1. Cs3Bi2Cl9 (P-3m1): r2SCAN and r2SCAN+rVV10 highest polar longitudinal optical phonon frequency 290 cm⁻¹